We ran DFT-HSE06 on monoclinic O3Y2 and found that its calculated band gap is 5.65 eV. Experiment gives O3Y2 (Ia-3) a band gap of 5.6 eV (approximate).

We ran revPBE+D3(BJ) on AsIn5P4 [I-4m2, No. 119] and found that its calculated band gap is 0.24 eV.

We ran optB88-vdW on BiScSe2Te [R3m, No. 160] and found that its calculated band gap is 0.85 eV.

When Ge2BiSbTeSe4 [Cm] is calculated with DFT-r2SCAN (remark: doubtful: so small a gap may close between the k-points), the calculated band gap is 0.02 eV.

We ran HSE06@PBE on Ga8S3Se5 [Cm, No. 8] and found that its calculated band gap is 1.79 eV.

When the (11-20) surface of Sn4GeSeTe4 [R3m] (8.8 Å film) is calculated with DFT-PBE, the calculated band gap is 0.62 eV.

We ran DFT-PBE on the (110) surface of K2TlIn [F-43m] (8.7 Å film) and found that its calculated band gap is 0.00 eV.

When rock-salt CaSe [Fm-3m] is calculated with HSE06@PBE, the calculated band gap is 3.20 eV. When it is measured, the band gap is 3.85 eV (NaCl type, single crystal, 2 K, indirect, X conduction band to Γ valence band).